Calculated properties

Al7BN8 (Cm), interstitial Ar, an ordered alloy by HSE06 (remark: the guest may have taken a host atom's site) → distance from the Ar atom to its nearest neighbour, Al (charge +3) 2.39 Å, distance from the Ar atom to its nearest neighbour, Al (charge +2) 2.44 Å